compound; space group; method; magnitude of the VBM offset between spin channels [eV]
Na2Ca2F7; P-4m2, tetragonal; r²SCAN; 0.02
Li2MgFeF6; P1; r2SCAN+U; 1.91